Computed values

CCr$_{3}$N$_{6}$W$_{4}$ (P3m1), vanadium atom occupying a tungsten lattice site (site 3 of 4), dopant: V, 25% / PBEsol / N(E) within ~0.4 eV of E$_{F}$ 0.578 states/eV per atom
AlHfInZr (P4mm) / optB88-vdW / N(E) within ~0.4 eV of E$_{F}$ 0.679 states/eV per atom
Co$_{3}$Ti$_{4}$ (R$\bar{3}$) / r2SCAN / N(E) within ~0.4 eV of E$_{F}$ 0.793 states/eV per atom / spin polarisation near the Fermi level 36.66 % / largest single-site spin moment (m$_{max}$) 1.329 Bohr magnetons
V$_{7}$Zn (R$\bar{3}$m) / HSE06 / N(E) within ~0.4 eV of E$_{F}$ 0.739 states/eV per atom
PdS$_{8}$Ti$_{4}$ (C2/m), neutral Pd$_{\mathrm{i}}$ defect, 26-atom supercell / HSE06 / N(E) within ~0.4 eV of E$_{F}$ 0.214 states/eV per atom
AlPt$_{9}$Ta$_{2}$ (P4/mmm) / v2-sregTM / N(E) within ~0.4 eV of E$_{F}$ 0.644 states/eV per atom
CsCl-type CoSi (Pm$\bar{3}$m), W$_{\mathrm{Co}}$ defect, 1/16 substitution / vdW-DF-C09 / N(E) within ~0.4 eV of E$_{F}$ 0.693 states/eV per atom / spin polarisation near the Fermi level -17.37 % / total magnetic moment per cell 5.273 Bohr magnetons / largest single-site spin moment (m$_{max}$) 0.663 Bohr magnetons
Al$_{16}$Ir$_{7}$Ti$_{6}$ (Fm$\bar{3}$m) / SOGGA (remark: doubtful) / N(E) within ~0.4 eV of E$_{F}$ 0.540 states/eV per atom
Br$_{8}$InO$_{2}$TlW$_{2}$ (P$\bar{1}$) / LDA / N(E) within ~0.4 eV of E$_{F}$ 0.556 states/eV per atom
AgCa$_{2}$Mg$_{3}$ (P6$_{3}$/mmc) / PBEsol / N(E) within ~0.4 eV of E$_{F}$ 0.623 states/eV per atom
LaPt4CuGa2 (R-3m), Zn substituting for Ga, 1 in 8 / LDA / N(E) within ~0.4 eV of E$_{F}$ 0.427 states/eV per atom
Nb$_{2}$S$_{4}$Se$_{2}$W (Cm) / r2SCAN+D3(BJ) / N(E) within ~0.4 eV of E$_{F}$ 0.318 states/eV per atom